Calculated properties

According to MACE-MPA-0 (machine-learned potential), Gd2SbO2 in I4/mmm, no. 139 has a volume of 20 A^3/atom.
According to HSE, Ta3Ti3In2 in I4mm, no. 107 has a volume of 18 A^3/atom.
According to HSE, Pb3STe2 in Immm, no. 71 (biaxially strained by -1.5% in the (010) plane) has a volume of 31 A^3/atom.
According to rigid-ion Morse (force field), ordered Ge0.5Si0.5O2 in I41md, no. 109 (biaxially strained by +1.5% in the (001) plane) has a volume of 9 A^3/atom.